DFT results

amorphous InGaZnO<sub>4</sub>, Ga atom (bonded to 4 O; 3.20 Å from the defect) at an O vacancy holding one H (charge -1; as H on metal; the missing O was bonded to 2 In and 1 Ga; nearest metals In at 1.9 Å, In at 2.5 Å, Ga at 3.1 Å, Ga at 3.7 Å and Ga at 3.8 Å) by HSE06 on r2SCAN geometries (remark: such values missed their lab check; a learned potential made the glass; it may ionize in a larger cell; metals trap two of the electrons, and in HSE06 such forms are almost never as stable as charge +1) → quadrupole coupling C_Q of ⁷¹Ga -13.1 MHz
amorphous Ga<sub>2</sub>O<sub>3</sub>, Ga atom (bonded to 6 O at 1.91 to 2.25 Å), defect-free, quenched sample 2 by r2SCAN with semicore states (remark: such values missed their lab check; a learned potential made the glass) → quadrupole coupling C_Q of ⁷¹Ga 18.3 MHz